Computed values

[optB86b-vdW] monolayer Bi2Se3 on a polar monolayer of α-In2Se3, 1×1 on 1×1 cells, the polar layer strained to fit, as the polar layer's dipole switches from away from Bi2Se3 to toward it (remark: not checked against measurements; sensitive to the choice of valence shells): energy difference per unit area (final minus initial) = 1.52 meV/Å²